At the HSE06-D3(BJ)//r2SCAN+rVV10 level, the etch step (*N)2SiF2 + HF(g) + HF(g) → (*N)SiF3 + *NH + HF(g) (HF breaking the Si-N back bond, with a second HF as the proton's relay; once the site has reacted with 1 HF; the site also has a dative bond to *NH) on amorphous Si₃N₄ surface terminated with 4.3 NH₂ and 4.3 NH per nm² (at the Si that starts bonded to F at 1.64, F at 1.68, N at 1.86, N at 1.96 and N at 1.96 Å, whose 1.86 Å bond breaks, 1.16 nm² cell) (remark: one patch of a glass that a learned potential made; one site of one small amorphous model; other bonds change too; the saddle covers only a later part of the step; the surface is metastable, as it has a lower form) shows a calculated band gap of the thin slab at the transition state, including surface states of 5.02 eV.
At the HSE06-D3(BJ)//r2SCAN+rVV10 level, the reaction (O)2Si(OEt)2* + H2O → (O)2Si(OH)(OEt)* + EtOH (co-reactant's ligand exchange; following O-H* + Si(OEt)4 → O-Si(OEt)3* + EtOH and then O-H* + O-Si(OEt)3* → (O)2Si(OEt)2* + EtOH; the grafted Si is bonded to two O of the surface) on a-SiO₂ slab with a surface OH concentration of 4.1 per nm² (slab area 1.45 nm² per cell) (remark: one patch of a glass that a learned potential made) shows a calculated energy gap of the unreacted thin slab including surface states of 7.04 eV, an E_HOMO (slab, vs. vacuum, before reaction) of -8.38 eV, an E_LUMO − E_vac of the slab before reaction of -1.34 eV, a calculated gap between the highest occupied and lowest unoccupied levels of the reacted thin slab (surface states included, any gaseous product removed) of 6.63 eV, an E_HOMO − E_vac of the slab after the reaction step with any gaseous product removed of -8.42 eV and a lowest unoccupied eigenvalue of the final-state slab (E_vac = 0, any gas-phase product removed) of -1.79 eV.